Calculated properties

Crystal & Symmetry & Case & Theory & Remark & Result \\
\hline
one Pt atom replacing one Si atom 0.6 Å under the Si-terminated (111) face of TiSi$_{2}$ in the C54 structure & - & crystal axes a, b, c in order of increasing length & r2SCAN+rVV10 on rescaled rev-vdW-DF2 geometries & the same calculation in rev-vdW-DF2 missed its lab check on pure metals; the clean surface is partly reconstructed; metastable, as a structure with a displaced host atom lies lower & formation energy of substitutional Pt on the Si site (referenced to the elemental solids) 0.19 eV; solute segregation energy (zero at the corresponding site 4.4 Å deep, negative where this site is more stable) -0.08 eV \\
a free-standing (001) film of 6 cation layers cut from polar orthorhombic (Pca21) HfO2 & - & polar axis c, with 1 × (O replaced by 2 Cl) on each face per 26 Å² cell, faces named by its polarization as cut & r2SCAN on r2SCAN+rVV10 geometries & not checked against measurements; the film left that phase as it relaxed, and what it became depends on the search & surface excess energy per unit area, averaged over the top and bottom surfaces and referenced to the crystal and free HCl and H$_{2}$O at 0 K 1.193 J/m2; relative energy (references: monoclinic P21/c bulk, free HCl and free H$_{2}$O, 0 K) 386.8 meV per cation; vacuum level difference between the polar faces (positive minus negative) -0.11 eV \\
entrance-channel complex for gas-phase formation of Ir(SiCl$_{3}$)(CO)$_{3}$ from IrCl(CO)$_{3}$ and SiCl$_{2}$ by insertion & - & spin multiplicity 1 & ωB97M-V//ωB97X-D3(BJ) & not checked against measurements & ΔH(298 K) relative to separated reactants -87.8 kJ/mol \\
a C dangling bond (backed by three Si) near the interface of Al2O3 on 4H-SiC(0001) & - & 1.1 Å into the 4H-SiC from interface 2, the C face, (000-1), of 4H-SiC against Al2O3 & HSE06 & one site in one model; one charge is only metastable; this method failed its lab check & +1/0 trap level above the valence band edge of 4H-SiC -0.11 eV; +1/0 defect level measured down from the conduction-band bottom of 4H-SiC 3.25 eV; (+1/0) charge transition level above the a-Al$_{2}$O$_{3}$ VBM 2.36 eV; conduction band minimum of amorphous Al$_{2}$O$_{3}$ minus the (+1/0) charge transition level 3.08 eV \\
gas-phase dissociative ionization e⁻ + GeMe3F → GeMe2F + CH3⁺ + 2 e⁻ & - & - & B2GP-PLYP-D3(BJ)//ωB97X-D3(BJ) & not checked against measurements & thermodynamic threshold (T = 0 K) 13.21 eV \\
the aqueous cleavage of the Si-Ge bond of Si(SiH3)2(OH)-GeH3 (a cluster model of SiGe) by HF & - & 3 further explicit waters, etchant at 1 mol/L, associative path & ωB97M-V/C-PCM//B3LYP-D4 & this method missed its lab check; ωB97M-V's barriers for Ge and SiGe are far above those from measured etch rates & Gibbs energy of activation at 25 °C taken as the largest increase from the reactants or any preceding minimum 84.8 kJ/mol; common logarithm of the transition-state theory (TST) rate per bond per second in 1 molar etchant at 25 °C -2.1 \\
clean TiN(100) surface & - & tricarbonyl(trimethylenemethane)ruthenium adsorbed on a full inhibitor layer of butanethiol (bound by BuSH → C4H9S* + ½ H2; 5.6 per nm²), 1.78 nm² periodic slab, gas held at 10 Pa & transition-state theory on rev-vdW-DF2//r2SCAN+rVV10 & not checked against measurements; its electronic state is in doubt; the reference layer relaxed to a lower form; with estimated vibrations & lg θ$_{eq}$ for molecular adsorption at 250 °C, with no reactions considered -12.1 \\
clean, 2×1-reconstructed (001) face of silicon & - & band of the antisymmetric B-H stretch of BH2 bonded to Si (one mode per cell) at the reacting site after the step BH3(g) → BH2* + H* (at the two atoms of one dimer (bare Si and bare Si)), lateral cell size 2.4 nm² & rev-vdW-DF2 & the product may have lower forms & ν̃_harm 2595 1/cm \\
zinc-blende aluminum monophosphide & F-43m & Al-site Ti, each chemical potential set to the energy per atom of the pure element & HSE06 & a hybrid suits this metal reservoir poorly; not checked against measurements & formation energy with the Fermi level at midgap 0.63 eV; stable charge state q at midgap E$_{F}$ 0.00 e; E$_{form}$ at the VBM (q = +1) -0.35 eV; E$_{form}$ at the VBM (q = 0) 0.63 eV; E$_{form}$ at the VBM (q = -1) 2.75 eV \\
bare NiSi(010), in the setting Pnma, whose b is the shortest axis & - & surface Ni atom (bonded to 6 Si, and to Si of the adsorbate; 1.3 Å below the adsorbate-free surface's top heavy atom) beside reacted SiH2 (split into SiH (on Ni and Si) and H (on Ni)), coverage 0.89 per nm² & r2SCAN on r2SCAN+rVV10 geometries & the thin slab distorts; the surface is metastable, as it has a lower form; other products may be lower & ground-state Bader charge of Ni -0.39 e; Q$_{Bader}$ of Ni (final state, incl. core-hole charge) -0.01 e \\
gaseous Nb(NMe2)4⁻ & - & singlet, anion of: tetrakis(dimethylamido)niobium & ωB97X-D3(BJ) & a ground state's spin is unsure; the ion is at best metastable & Hirshfeld charge of the niobium atom 0.55 e; net charge on each dimethylamido ligand from Hirshfeld population analysis -0.39 e \\
GaF$_{2}$(OH)⁻(g) → GaF$_{2}$⁻(g) + OH(g) & - & - & ωB97M-V//ωB97X-D3(BJ) & not checked against measurements & 0 K dissociation energy 2.63 eV \\
Al adatom on free-standing 1H-phase MoS$_{2}$ monolayer under 6% biaxial tension with a top-face and a bottom-face S vacancy placed as close as possible & - & adsorbed state, relaxed & r2SCAN+rVV10 & this method missed its lab check & atom–sheet distance, measured from the sheet's mid-plane 1.18 Å \\
the gas-phase reaction TiCp2Cl2 + H2O → TiCp2Cl(OH) + HCl & - & - & PBE0-D3(BJ) & not checked against measurements; the barrier from the reactants' complex may be much higher & single-step enthalpy of the transition state relative to separated reactants at 298 K 87.0 kJ/mol; activation entropy at 298 K and 1 bar for a single step, relative to separated reactants -160 J/(mol K) \\
the gas-phase protolysis HfCl4 + N2H4 → Hf(NH2NH)Cl3 + HCl & - & - & PBE0-D3(BJ)//ωB97X-D3(BJ) & the same calculation in ωB97M-V missed its lab check on transition metals' reaction enthalpies & ΔH$_{r}$(T = 298 K) 21.8 kJ/mol \\
β-Ga2O3 & C2/m & Ti on Ga's site next to a vacancy of Ga, charge 0, spin 1, on the Ga site with 4 O at a mean 1.84 Å and the Ga site with 4 O at a mean 1.84 Å, about C2h symmetry, nucleus: Ga with 4 O at 1.83 to 1.86 Å, 4.28 Å from the atom with the most spin, mean of 2 alike & HSE06 & - & ⁶⁹Ga quadrupolar coupling constant C$_{Q}$ 15.4 MHz; quadrupolar asymmetry parameter η$_{Q}$ 0.77; net spin within the atom's Voronoi cell 0.000 electrons \\
one Ni atom on free-standing monolayer GaS with one S vacancy in the upper face & - & where it lands from above, in a periodic sheet of 63 atoms & HSE06+rVV10 on r2SCAN+rVV10 geometries & - & HOMO energy relative to the vacuum level on the atom's side -6.57 eV; LUMO energy referenced to vacuum at the atom-bearing face -3.68 eV \\
monoclinic HfO2(010) between W(110) electrodes & - & W atom (bonded to 2 O at 2.10 to 2.14 Å and 6 W at 2.66 to 3.29 Å; in the electrode's outer plane) in a stack & LAK ΔSCF on r2SCAN geometries & atoms' shifts narrowly missed their lab check; one small model of the interface & W 4f7/2 binding energy relative to the Fermi level, calibrated to one measured line 31.65 eV; relative W 4f binding energy (mean line inside the electrode set to zero) 0.58 eV \\
F in place of one Ir atom 0.7 Å below the stepped Ir(211) surface & - & F relaxes off the site & r2SCAN+rVV10 on rescaled rev-vdW-DF2 geometries & the same calculation in rev-vdW-DF2 missed its lab check on pure metals; metastable, as the impurity lies lower away from the site & F-for-Ir substitutional energy with μ(F) = E(HF, gas) − ½E(H$_{2}$, gas) and μ(Ir) = E(solid Ir) per atom 1.72 eV; solute segregation energy (zero at the corresponding site 4.6 Å deep, negative where this site is more stable) -2.64 eV \\
a single Au adatom at a close-packed step of Mo(110) & - & - & transition-state theory on RPBE with r2SCAN+rVV10's prefactor & the same calculation in r2SCAN+rVV10 missed its lab check on barriers; only a scale, as the barrier is under 3 kT & on-terrace surface-diffusion hopping rate per path at 400 °C 5.2e+10 s⁻¹ \\
isolated neutral As–Os atom pair & - & ΔE = E$_{pair}$ − ΣE_atom, lowest electronic state identified & scalar-relativistic ωB97M-V & not checked against measurements; lacks spin-orbit coupling, which matters here & pair interaction energy at an interatomic distance of 1.6 Å 7.931 eV; pair interaction energy at an interatomic distance of 1.8 Å 0.005 eV; pair interaction energy at an interatomic distance of 2 Å -2.415 eV \\
aqueous oxidation of the Si-Si bond of SiH-Si across the dimer of a nine-atom cage cut from Si(100) and capped with H (a cluster model of silicon) by peracetic acid & - & microsolvated by 3 additional waters, 1 mol/L etchant, concerted oxidation & PBE0-D3(BJ)/SMD//B3LYP-D4 & this method missed its lab check; the change with temperature is unreliable & common logarithm of the transition-state theory (TST) rate per bond per second in 1 molar etchant at 80 °C -3.5 \\
hexagonal molybdenum monophosphide (MoP) & P-6m2 & diffusion of interstitial Al & optB86b-vdW on r2SCAN geometries & not checked against measurements & E$_{m}$ in the (001) plane 1.24 eV; activation energy for migration in three dimensions 1.29 eV; transition-state solution energy of Al, highest saddle, vs. elemental bulk Al 5.83 eV \\
the gas-phase dissociation GaMe(SiMe3)⁺ → Ga(SiMe3)⁺ + CH3 & - & - & ωB97M-V//ωB97X-D3(BJ) & not checked against measurements & 0 K dissociation energy 2.86 eV \\